Calculated properties

PBEsol on HSE06 geometries run on m-HfO2, substitutional W impurity at the Hf site (WHf), charge 0, spin 1, about C1 symmetry, nucleus: O with 1 W at 2.13 Å and 3 Hf at 2.14 to 2.25 Å, 2.13 Å from the atom with the most spin finished: ¹⁷O isotropic hyperfine coupling constant = 0.03 MHz, anisotropic ¹⁷O hyperfine coupling constant b (A∥ = a + 2b) = -2.72 MHz, ¹⁷O quadrupole coupling constant = -2.00 MHz, atomic spin population (Voronoi partitioning) = 0.064 electrons
HSE06 on r²SCAN geometries run on amorphous InGaZnO_x (In/Ga/Zn molar ratio 3/1/1), In atom (neighbours O at 2.12, 2.12, 2.13, 2.19 and 2.27 Å; nearest metal In at 3.10 Å; 4.94 Å from the defect) at an O vacancy (charge +1; the missing O was bonded to 2 In, 1 Ga and 1 Zn; nearest metals Ga at 1.9 Å, In at 2.4 Å, In at 2.5 Å, Zn at 2.5 Å and In at 3.6 Å) (remark: not checked against measurements; a learned potential made the glass; it may ionize in a larger cell; this method's Ga and In couplings were 30 to 70% too small in two measured radicals; the isotropic part lacks core polarization; this form is never the stable one in HSE06) finished: ¹¹⁵In isotropic hyperfine coupling constant = 262 MHz, smallest-magnitude principal value of the ¹¹⁵In hyperfine tensor = 259 MHz, second-strongest principal hyperfine coupling to the indium-115 nucleus = 259 MHz, ¹¹⁵In HFCC (largest-magnitude principal component) = 267 MHz
optB88-vdW//r²SCAN+rVV10 run on pristine W(110), full inhibitor layer of butylsilane (bound by SiH3(nBu) → SiC4H11* + ½ H2), grafting density 4.7 molecules/nm², 1.48 nm² simulation cell (remark: r2SCAN+rVV10 missed its lab check on layers' densities and losses; a denser layer of further products may form) finished: mean ΔEr per molecule = -2.54 eV, reaction energy for refilling the vacancy left by the most weakly bound molecule = -2.51 eV
r²SCAN + T-matrix and Boltzmann transport run on wurtzite OZn, oxygen monovacancy (V_O), +2 charge state, 1 × 10²⁰ defects per cm³, excluding phonon scattering by free carriers (remark: this method missed its lab check on dopants that give free carriers; the defect's scattering is probably a little low; the longest shear waves are probably too slow; a lower structure may have been missed; this charge state may not be the stable one) finished: ⟨τph-def⁻¹⟩ at 0.5 THz = 0.13 ns⁻¹, ⟨τph-def⁻¹⟩ at 1 THz = 1.8 ns⁻¹
HSE06 on r²SCAN+rVV10 geometries run on HfO2:Y (Pca2₁, Y on 6.25% of cation sites, 1.56% of O sites vacant for charge balance), dopants filling adjacent (010) cation planes in turn, stress: 0, cell: Hf30Y2O63, polarization switching: homogeneous, path: via tetragonal finished: calculated bandgap (at the transition state) = 5.41 eV
PBEsol on HSE06 geometries run on zinc blende GaP (space group F-43m, No. 216), P vacancy (VP), q = +2, S = 1/2, approximately C_3v symmetry (remark: this charge is never the stable one) finished: integrated spin density summed over all Ga sites = 0.74 electrons, integrated spin density summed over all P sites = 0.26 electrons
harmonic transition-state theory on optB88-vdW//rev-vdW-DF2 run on the reaction cyclo[CCCH2CH2CCCH2CH]* → cyclo[CCCH2CHCCCHCH2]* + H* on Ir(211) (remark: the same calculation in rev-vdW-DF2 missed its lab check on barriers) finished: log10 of the forward rate constant in s⁻¹ at 200 °C = 5.0, log10 of the forward rate constant in s⁻¹ at 300 °C = 6.4, log10 of the forward rate constant in s⁻¹ at 400 °C = 7.4, log10 of the reverse rate constant in s⁻¹ at 300 °C, per site at unit coverages = 4.2
r²SCAN+rVV10 run on substrate-free ZrO2 film 5 cation layers thick, cut parallel to the (101) plane of the non-polar Pbcn crystal, indices defined for lattice constants 5.0, 5.6, 5.2 Å, nothing adsorbed (remark: not checked against measurements; the Pbcn crystal isn't quite a minimum; the film left that phase as it relaxed, and what it became depends on the search) finished: average M–O_2c bond length at the higher-vacuum-level surface = 2.00 Å, mean Bader charge qB of oxygen with 2 cation neighbours at the face where the vacuum level is higher = -1.23 e, average M–O_3c bond length at the higher-vacuum-level surface = 2.11 Å, mean Bader charge qB of oxygen with 3 cation neighbours at the face where the vacuum level is higher = -1.31 e
r²SCAN+rVV10 run on Si28B6P4O75 model of BPSG with three B and two P for every 14 Si, reaction B-O + H2 → B-H + H-O of one molecule with one B-O bond, at one 1.35 Å bond picked for a low transition state, with the attacked B bonded to 3 O, and the leaving O to 1 B and 1 Si at an angle of 134° to the bond, in the product (remark: the glass is a bond-switching model; the attacked bond doesn't fully break) finished: Bader atomic charge Q of the attacked boron centre = 2.28 e, atoms-in-molecules (AIM) net charge of the leaving oxygen = -1.54 e, q_Bader(attacking H of the molecule) = -0.65 e, AIM charge on the hydrogen atom being transferred = 0.69 e
transition-state theory on optB88-vdW//r²SCAN+rVV10 run on NH2/OH/NH-terminated amorphous Si2N2O (1.7, 3.4 and 3.4 groups/nm², respectively), reaction O-H* + SiMe3(NMe2) → O-SiMe3* + HNMe2 (SiMe3(NMe2) = (dimethylamino)trimethylsilane), 1.18 nm² surface unit cell, gas-phase pressure of 10 Pa (remark: r2SCAN+rVV10 missed its lab check on sticking probabilities; its edge-sharing tetrahedra may be unusually reactive; one patch of a glass that a learned potential made; the slab has a lower form) finished: Arrhenius activation energy at 250 °C, relative to the adsorbed state = 0.53 eV, base-10 logarithm of the unimolecular rate constant from the adsorbed state in s⁻¹ at 250 °C = 6.3, log10 of the back-reaction rate constant in s⁻¹ at 250 °C = 0.2, log10 of the probability of reaction per gas-surface collision at 250 °C = -3.7
r2SCAN run on a-SiO2/a-InGaZnO4 interface with a nearby oxygen vacancy, 1.2 Å into the a-InGaZnO4 from interface 2 (remark: one site in one model; the glass itself may hold the carrier; includes a wider rearrangement of the stack; a lower structure may be missing; the same calculation in HSE06 missed its lab check) finished: +2/0 trap level above the valence band edge of amorphous InGaZnO4 = 1.31 eV
LDA run on perovskite SrTiO3 with 1 Mg for Ti and 2 La for Sr in 4 formula units, lowest arrangement found, stress-free, space group P1, pseudocubic axes a ≤ b ≤ c (remark: not checked against measurements) finished: a = 3.868 Å, unit cell parameter b = 3.869 Å, c = 3.869 Å, unit-cell volume per formula unit (V/Z) = 57.90 Å³, ⟨B–X–B⟩ angle (B = octahedral cation, X = bridging anion) = 161.8 deg, max. cell-angle deviation from 90° = 0.3 deg
ωB97M-V//r²SCAN+rVV10 run on methyl-terminated amorphous SiO2 with residual OH (2.8 Si-CH3 and 1.4 OH per nm²), a model of SiOCH, reaction O-H* + Ru(tmm)(CO)3 → O-Ru(CO)3(tmm·H)* (Ru(tmm)(CO)3 = tricarbonyl(trimethylenemethane)ruthenium), in-plane cell area 1.45 nm² (remark: not checked against measurements; one patch of a glass that a learned potential made; the slab may have a lower form) finished: ΔE, separated reactants → adsorbed products = -0.89 eV
optB88-vdW//rev-vdW-DF2 run on Mo((CH3)3CN)2(N(CH3)2)2 adsorbed on Mo(110) precovered with 24.0 B per nm², slab cell with a surface area of 1.75 nm² (remark: the same calculation in rev-vdW-DF2 missed its lab check on clean surfaces; the search may have missed a lower arrangement of the layer) finished: chemisorption or physisorption energy (negative if bound) = -4.10 eV
PBE0-D3(BJ)//ωB97X-D3(BJ) run on gas-phase dissociative ionization e⁻ + TaCl4(OEt) → TaCl4 + OEt⁺ (rearranged) + 2 e⁻ (remark: not checked against measurements) finished: reaction threshold energy from thermochemistry at 0 K = 10.34 eV
ωB97M-V//ωB97X-D3(BJ) run on dissociation of gas-phase CoBr(CO)2⁺ into Co(CO)2⁺ and Br (remark: not checked against measurements) finished: dissociation energy at 0 K = 1.57 eV